Simulation summary

| Formula | System | Method | Remark | In, Ga and H hyperfine-induced ESR width (SD of the full spectrum about its centre) [mT] | Standard deviation of the full EPR spectrum due to In, Ga and H hyperfine splittings excluding the largest-contributing nucleus [mT] | Unpaired-spin participation ratio relative to the cell size (about 170 atoms) |
|---|---|---|---|---|---|---|
| amorphous mixed oxide of indium, gallium and zinc in the atomic proportions 3:1:2 | O vacancy with one H 2.2 Å away (charge 0; as H on metal; the missing O was bonded to 2 In and 1 Ga; the metals nearest to the vacant site are Ga at 1.7 Å, In at 2.0 Å, In at 2.4 Å, Ga at 3.4 Å and Zn at 3.5 Å) | DFT (r2SCAN) | not checked against measurements; a learned potential made the glass; this form is never the stable one in HSE06 | 98.9 | 38.6 | 0.037 |